DFT results

LAK + Landauer transport predicts that Si segregated to the Σ3 (111)[1-10] symmetric tilt GB in body-centred cubic Mo (taking the place of molybdenum atoms, 2.91 solute atoms per square nanometre) (remark: the same calculation in r2SCAN missed its lab check on pure metals' clean boundaries) has a change in specific resistance relative to the clean grain boundary of 0.244 fΩ m², a specific resistance of 1.05 fΩ m², an electron reflection coefficient R (mean) of 54.9 % and an areal Landauer conductance of 0.5242 ×10¹⁵ S/m².